Calculated properties

RbAlAsH (space group P3m1, no. 156) by r2SCAN → net magnetic moment 0.0 μB/atom
CsV3GeSb4 (space group P6/mmm, no. 191) by r2SCAN → net magnetic moment 0.0 μB/atom
MnBeSi (space group Imm2) by r2SCAN → net magnetic moment 0.0 μB/atom
RhBO3 (space group R-3c, no. 167) by PBE → net magnetic moment 0.0 μB/atom
LuSn2NbO6 (space group R-3) by r2SCAN → net magnetic moment 0.0 μB/atom
Mg7Zn6 (space group P6/mmm) by r2SCAN → net magnetic moment 0.0 μB/atom
LiMnNiSi (space group P-3m1, no. 164) by r2SCAN → net magnetic moment 1.0 μB/atom
KSb4F13 (space group I4/m, no. 87) by r2SCAN+rVV10 → net magnetic moment 0.0 μB/atom
NaB2F7 (space group R-3, no. 148) by r2SCAN → net magnetic moment 0.0 μB/atom
Li3Lu2As3 (space group R-3m, no. 166) by r2SCAN+rVV10 → net magnetic moment 0.0 μB/atom
RaSr2Cl6 (space group Immm, no. 71) by r2SCAN+rVV10 → net magnetic moment 0.0 μB/atom
rhombohedral PrZnPO by PBE (remark: 4f moments left out) → net magnetic moment 0.0 μB/atom
CaBe2Ge2-type YIr2Si2 by r2SCAN+rVV10 → net magnetic moment 0.0 μB/atom
CoNb3S6 (space group P6322, no. 182) by r2SCAN → net magnetic moment 0.2 μB/atom
Tl2Co2Te2Cl (space group Cmmm, no. 65) by r2SCAN+rVV10 → net magnetic moment 0.0 μB/atom
KAs2Te (space group P21/m, no. 11) by r2SCANh → net magnetic moment 0.0 μB/atom